## Be2 Se3 Te1 Zn2 (Pmm2, #25)
DFT-PBE results
density: 4.908 g/cm³
average nearest-neighbour interatomic distance: 2.350 Å
unit cell dimension a: 3.922 Å
b-axis length: 7.881 Å
c-axis length: 5.618 Å
mean nearest-neighbour (NN) distance of zinc for a coordination number of 4: 2.507 Å

## Cu3Ti-type Cu3Sn, (100) slab, slab thickness = 4.3 Å
DFT-PBEsol results
surface energy per unit area: 1.1 J/m^2

## ordered W0.5Mo0.5Si2 (C2/m, #12), V(Si)× (next to 2 Mo, 5 Si and 3 W), 36 atoms per supercell
DFT-PBEsol results
mean outward displacement of first-shell atoms from the defect site: -0.025 Å
largest host-atom relaxation distance: 0.134 Å

## quartz-type beryllium difluoride (P3121, #152), Li(Be), x_Li = 11.1%
DFT-PBE results
calculated widest band gap in the vicinity of the Fermi level: 7.798 eV
calculated highest occupied to lowest unoccupied eigenvalue gap: 0.036 eV

## ordered PtSe0.25S1.75 (P3m1, #156), freestanding sheet, 3 layers thick
HSE03 results
remark: doubtful
E_vac − E_CBM: 5.0 eV

## NaLiY2Se4 (C2/m), (010) surface, 8.1 Å film
DFT-PBEsol results
ionisation energy: 5.0 eV

## Zr3Si2, (100) film, about 11 Å thick, with C for the outermost Si
WC results
average DOS within approximately ±0.2 eV of the Fermi level: 0.741 states/eV per atom

## ordered In0.5Ga0.5Se (R3m, #160), freestanding sheet, 3 layers thick
SCAN results
remark: doubtful
E_vac − E_CBM: 4.3 eV